Formula, Space group, Case, Method, Remark, Result, experiment
InBi, P4/nmm, "(100) surface, 5.0 Å film", SevenNet-l3i5 (machine-learned potential), -, surface energy 0.25 J/m2, -
trigonal ordered Ga0.5Al0.5P0.5As0.5, P3m1, "(11-20) surface plane, 3.9 Å film", DFT (r2SCAN), -, electron affinity 3.67 eV, -
cubic Y3ScCu4, Im-3m, "neutral antisite yttrium on the copper sublattice (Y_Cu), 32-atom cell, from the pure elements", DFT (r2SCAN), -, formation energy 2.22 eV, -
rhombohedral Hf5Al2C3, R-3m, "neutral hafnium self-interstitial (Hf_i), 30-atom cell, from the pure elements", PET-OMAD-S (machine-learned potential), -, formation energy 1.34 eV, -
GaAlN2, P3m1, "(11-20) surface, 4.7 Å film", DFT-PBEsol, -, electron affinity 3.90 eV, -
tetragonal ThBiSe, P4/nmm, "lutetium incorporated on the thorium sublattice (Lu_Th), 1 in 8", r2SCAN+SOC, doubtful, density of states within about 0.4 eV of the Fermi level 0.499 states/eV per atom, -
trigonal In2GaAs2Sb, P3m1, -, DFT-PBE, -, formation energy -0.17 eV/atom, -
orthorhombic NbMo, Cmmm, "(0 1 0) surface plane, 9.2 Å film", AM05, -, density of states within about 0.2 eV of the Fermi level 0.901 states/eV per atom, -
Ni2In-type MnCoGe, -, "(11-20) surface plane, 8.2 Å film", DFT-PBE, -, density of states within about 0.2 eV of the Fermi level 0.828 states/eV per atom; spin polarisation near the Fermi level -17.86 %; largest spin moment on one atom 2.975 μB, -
rock-salt CaSe, -, "arsenic incorporated on the selenium sublattice (As_Se), 1 in 16", PBE+D3(BJ), doubtful: it includes the strain energy of another functional's geometry, substitution energy 3.10 eV, -
3C-SiC, F-43m, -, DFT-PBEsol, -, lattice constant a 4.359 Å; density 3.215 g/cm³; mean distance to the nearest neighbour 1.888 Å; shortest distance between two atoms other than H 1.888 Å, "a = 4.36 Å (3C, 300 K), density 3.2 g/cm³ (3C, 300 K)"
MnPdTe2, P-3m1, "(10-10) surface, 10.7 Å film", DFT-PBEsol, -, magnetic moment 0.90 μB/atom, -
Y2Al3SnSi, Cm, "(010) surface, 8.2 Å film", DFT (r2SCAN), -, work function 4.05 eV, -
orthorhombic CoAgIr, Imm2, "(1 0 0) surface plane, 5.4 Å film", DFT-PBEsol, doubtful, spin polarisation near the Fermi level -53.82 %, -
rhombohedral ordered Cd0.5Hg0.5S0.5Se0.5, R3m, -, DFT-PBEsol, -, lattice constant a 4.235 Å; lattice constant c 20.71 Å; density 6.566 g/cm³; mean distance to the nearest neighbour 2.560 Å; shortest distance between two atoms 2.526 Å, -
trigonal Hf3S4Se2, P-3m1, "neutral sulfur vacancy (V_S) (site 2 of 2), 36-atom cell, from the pure elements", MACE-MPA-0+D3(BJ) (machine-learned potential), -, formation energy 3.82 eV, -